Task: estimate the optB88-vdW//r2SCAN+rVV10 result for (cyclopentadienyl)tris(dimethylamido)hafnium adsorbed on hydroxylated hexagonal La2O3(0001) slab with a surface OH concentration of 10.0 nm⁻² (1.20 nm² of surface per supercell) (remark: not checked against measurements; includes a rearrangement of the surface; the slab has a lower form; the surface has many forms, and lower ones may exist).
Answer: molecular ΔE_ads (negative for binding) -1.37 eV

Task: estimate the rev-vdW-DF2//r2SCAN+rVV10 result for H2 adsorbed on OH-terminated a-Ta2O5 (4.7 groups/nm²) following O–H* + Mo[NC(CH3)3]2[N(CH3)2]2(g) → O–Mo[NC(CH3)3]2[N(CH3)2]* + HN(CH3)2(g) (1.27 nm² of surface per supercell) (remark: not checked against measurements; one patch of a glass that a learned potential made; the reference surface relaxed to a lower form; the slab has a lower form).
Answer: molecular ΔE_ads (negative for binding) -0.05 eV

Task: estimate the r2SCAN+rVV10 result for H2 adsorbed on a full inhibitor layer of (dimethylamino)trimethylsilane (bound by SiMe3(NMe2) → SiC5H14N* + ½ H2; 2.0 per nm²) on bare W(110) (1.48 nm² cell) (remark: this method missed its lab check on layers' densities and losses).
Answer: molecular ΔE_ads (negative for binding) -0.04 eV

Q: What does rev-vdW-DF2//r2SCAN+rVV10 give for Co(CO)3(NO) adsorbed on bare (100) face of TiN (1.16 nm² of surface per supercell) (remark: not checked against measurements; its electronic state is in doubt; the adsorbed molecule has a nearly broken bond)?
A: The molecular ΔE_ads (negative for binding) is -1.92 eV.